First-principles data

Formula & Space group & System & Theory & Magnetic disordering energy [meV per spin] & Retention of local moment size upon spin disordering [%] & Pressure change ΔP induced by magnetic disorder [GPa] \\
\hline
BaMnNiAs2 & P4/nmm & transition: Néel & PBE & 203 & 99 & 0.2 \\
Ba3Mn4Rh2As6 & I4/mmm & transition: Néel & PBE & 207 & 97 & -0.3 \\
Fe3Co4As & Im-3m & transition: Curie & PBE & 159 & 83 & -2.2 \\
tetragonal triiron boride & I-4 & transition: Curie & r²SCAN & 240 & 92 & -1.3 \\
Fe3CrO6 & R3 & transition: Curie & r²SCAN & 120 & 102 & 2.2 \\
CrTiO3 & Cc & transition: Curie & r²SCAN & 115 & 104 & 1.9 \\
gamma-manganese oxyhydroxide & - & transition: Néel & r²SCAN & 12 & 100 & 0.3 \\
allabogdanite (diiron phosphide) & - & transition: Curie & r²SCAN & 109 & 108 & 2.3 \\
Ba3Fe4MoO12 & C2 & transition: Curie & r²SCAN & 223 & 102 & 1.3 \\
La5Mn4Si4H6 & I4/mmm & transition: Néel & r²SCAN & 145 & 99 & 0.1 \\
Ba2CrRuO6 & P63mc & transition: Curie & r²SCAN & 155 & 103 & 1.0 \\
KCr2OF5 & P4/mmm & transition: Néel & r²SCAN & 73 & 101 & 0.6 \\